Calculated properties

With DFT-r2SCAN, we obtain for Ni substituting for Pt (site 3 of 4) in Fe2Pt9Au in P4/mmm (1 in 36) a DOS within ~0.4 eV of E$_F$ of 0.709 states/eV per atom, a spin polarisation in the vicinity of the Fermi level of -13.46 %, a total spin magnetic moment of the cell of 40.83 μ_B and a max. atomic spin moment m$_s$ of 3.576 μ_B. With DFT-HSE06, we obtain for a (11-20)-oriented surface of KZrTe$_2$ in R3m (4.1 Å slab) (remark: doubtful: it includes the strain energy of another functional's geometry) a γ$_{surf}$ of 0.27 J/m^2.